[r2SCANh] KSrTiRuO6 (F-43m, No. 216): density = 5.25 g/cm³
[LAK] Cs4Al4Si19 (R3c, No. 161): energy of formation = -0.03 eV/atom
[DFT-r2SCAN] BaCa2O3 (Pnma, No. 62): volume = 20.6 Å³/atom
[DFT-r2SCAN] La3Nb2Ge2 (P2/m, No. 10): volume = 26.2 Å³/atom